Task: estimate the MACE-MPA-0+D3(BJ) (machine-learned potential) result for WMoSe2Te2 [P3m1] (under uniaxial strain of -2.4% in the [1-100] direction, other dimensions fixed).
Answer: E_strain 5.702 meV per atom and uniaxial stress (+ tensile, − compressive) -3.443 GPa

Q: What does DFT (PBEsol) give for rock-salt LaN (+1.2% strain applied along the [001] axis)?
A: The E_strain is 1.120 meV per atom and the uniaxial stress (+ tensile, − compressive) is 1.941 GPa.

Task: estimate the DFT (PBE) result for β-Ca3Al2N4 (+2% strain applied along the [001] axis).
Answer: E_strain 2.165 meV per atom and uniaxial stress (+ tensile, − compressive) 2.639 GPa

Q: What does MACE-MPA-0 (machine-learned potential) give for Ti3Co3Ge2Si [P-6] (+3.6% strain applied along the [1-100] axis)?
A: The E_strain is 7.437 meV per atom and the uniaxial stress (+ tensile, − compressive) is 4.735 GPa.

Q: What does PET-OMAD-S (machine-learned potential) give for Zn3S2Se [I-4m2] (ε_biax = -0.5% in the (001) plane)?
A: The E_strain is 0.271 meV per atom and the average in-plane normal stress (+ tensile, − compressive) is -0.431 GPa.

Task: estimate the PET-MAD-S 1.6 (machine-learned potential) result for InGaAl2N4 [Pm] (ε_biax = -1.2% in the (010) plane).
Answer: E_strain 3.942 meV per atom and average in-plane normal stress (+ tensile, − compressive) -4.481 GPa

Task: estimate the MACE-MPA-0 (machine-learned potential) result for InBN2 [Cm] (+2% strain applied along the [010] axis).
Answer: E_strain 5.962 meV per atom and uniaxial stress (+ tensile, − compressive) 8.002 GPa

Q: What does MACE-MPA-0 (machine-learned potential) give for WRuIr2O8 [Cmmm] (ε_biax = -2% in the (100) plane)?
A: The E_strain is 14.46 meV per atom and the average in-plane normal stress (+ tensile, − compressive) is -10.53 GPa.

Task: estimate the DFT (PBEsol) result for hexagonal La2O3 (ε_biax = -1% in the (0001) plane).
Answer: E_strain 2.529 meV per atom and average in-plane normal stress (+ tensile, − compressive) -2.458 GPa

Q: What does AM05 give for KNbO3 [Pm-3m] (+1.5% biaxial strain in the (001) plane)?
A: The E_strain is 7.068 meV per atom and the average in-plane normal stress (+ tensile, − compressive) is 6.290 GPa.

Task: estimate the DFT (PBE) result for SnGe5N8 [F-43m] (+1.6% strain applied along the [001] axis).
Answer: E_strain 1.686 meV per atom and uniaxial stress (+ tensile, − compressive) 3.358 GPa

Q: What does GFN1-xTB (tight binding) give for alpha-Ti [P63/mmc] (+1% uniaxial strain along [1-100])?
A: The E_strain is 1.213 meV per atom and the uniaxial stress (+ tensile, − compressive) is 1.646 GPa.